{"compound": "wurtzite SiGe", "system": "(10-10)-oriented surface, 16.9 Å slab, dangling bonds saturated with H", "method": "MACE-MPA-0 (machine-learned potential)", "surface energy referenced to the bulk and molecular H2 [J m-2]": 0.143}